Task: estimate the HSE06 result for Na on Hf's site in HfO2 [Pca21] (remark: the host's gap may be too narrow).
Answer: (3−/1−) CTL above the VBM 1.52 eV and (3−/1−) CTL below the CBM 4.56 eV